Calculated properties

formula; space group; method; result
NiPt4Ag; P4/mmm; r2SCAN; bulk modulus K 219 GPa
La6O8Se; R-3; r2SCAN; "elastic stiffness constant C11 145 GPa; elastic stiffness constant C12 51.1 GPa; elastic stiffness constant C13 22.9 GPa; elastic stiffness constant C33 71.0 GPa; elastic stiffness constant C44 45.7 GPa; elastic stiffness constant C14 4.4 GPa"